DFT results

Compound & Space group & System & Functional & Remark & Density of states N(E) averaged over approximately E_F ± 0.2 eV [states/eV per atom] \\
\hline
(10-11)-oriented Mo₃N₂ surface & R-3m & 4.9 Å film & GGA-PBEsol & - & 0.557 \\
SnRu₅Ti₄ & P4/mmm & - & vdW-DF-cx & - & 0.212 \\
(11-20)-oriented CuSrGe surface & P-6m2 & 8.3 Å film & r2SCAN+D3(BJ)+SOC & - & 0.826 \\
V3W3Cr2 & - & (010) film, about 8 Å thick ({110} on the underlying tetragonal axes), with Ta for the outermost V & r²SCAN & doubtful & 0.773 \\
ordered W₀.₄Mo₀.₆ & I4/mmm & - & HSE & - & 0.374 \\
GaLa₂Te & Cmcm & - & HSE & - & 0.525 \\
(11-20)-oriented ordered ScTe₀.₅Se₀.₅ surface & P-6m2 & 9.7 Å film & HISS & - & 0.408 \\
(100)-oriented AlAu₂Ba₆ surface & Fmmm & 8.5 Å film & r²SCAN & - & 0.948 \\
(100)-oriented ZnCoRhTa surface & I-4m2 & 6.0 Å film & HSE & - & 0.765 \\
(110)-oriented FeHfScMg surface & P4mm & 4.3 Å film & GGA-PBEsol & - & 0.922 \\
Ir3B2 & Fdd2 & (010) surface, 6.0 Å film & GGA-PBEsol & - & 0.848 \\
MgSnP & - & (100) film, about 9 Å thick (on the ordered crystal's own axes), with Cd for the outermost Mg & mTASK & doubtful & 0.277 \\
Mg2Pd2In3 & C2/m & (110) surface, 7.8 Å film & SCAN+rVV10 & - & 0.389 \\
(110)-oriented AlWTi₂ surface & P4/mmm & 11.4 Å film & r2SCAN+rVV10 & - & 0.852 \\
Mo₄W₄Nb₃ & - & (100)-oriented film, about 14 Å thick (on the ordered crystal's own axes), with Ta for the outermost W & GGA-PBEsol & - & 0.765 \\
(10-10)-oriented Zr₄CN₃ surface & P-3m1 & 13.8 Å film & HSE & - & 0.220 \\
(11-20)-oriented HgSbAs surface & P3m1 & 21.8 Å film & BEEF-vdW & - & 0.198 \\
(101)-oriented β-Ni₄Mo surface & - & 11.9 Å film & rev-vdW-DF2 & - & 1.023 \\
TiRhGe & - & (11-20) film, about 9 Å thick (on the ordered crystal's own axes), with Ir for the outermost Rh & GGA-PBEsol & - & 0.795 \\
(100)-oriented Zn₂AgPt₂ surface & P4/mbm & 11.0 Å film & GGA-PBEsol & - & 0.263 \\
(100)-oriented Cu₅Ge surface & C2/m & 15.3 Å film & WC & - & 0.284 \\
Sn₂Ru₂Mg & P4/mbm & - & TM & - & 0.405 \\
kotulskite (PdTe) & P63/mmc & (10-10) surface, 3.6 Å film & DFT-LDA & - & 0.600 \\
Ti₂HfSe & - & (110)-oriented film, about 10 Å thick (on the ordered crystal's own axes), with Mo for the outermost Ti & HSE & - & 0.434 \\